Task: estimate the DFT (r2SCAN) result for LaCrFe$_{11}$ [Imm2].
Answer: net magnetization 1.9 μB per atom

Q: What does DFT (r2SCAN) give for Mg$_{2}$AgGa$_{3}$ [Pmm2]?
A: The ε$_{2}$^inter(0.5 eV) is 59, the ε$_{2}$^inter(0.75 eV) is 41, the ε$_{2}$^inter(1 eV) is 33, the ε$_{2}$^inter(1.25 eV) is 29, the ε$_{2}$^inter(1.5 eV) is 31 and the ε$_{2}$^inter(2 eV) is 33.

Q: What does DFT (r2SCAN) give for LaAuGa$_{4}$ [P2$_{1}$/m]?
A: The DOS(E$_{F}$) is 0.36 per eV per atom.

Q: What does DFT (r2SCAN) give for ordered Hf$_{1.5}$Zr$_{0.5}$Zn [P4/mmm]?
A: The ratio of absorption cross-section to particle volume for a small sphere suspended in water at wavelengths of 400 to 700 nm is 14 μm²/μm³ and the ratio of absorption cross-section to particle volume for a small sphere suspended in water at wavelengths of 700 to 1350 nm is 4.7 μm²/μm³.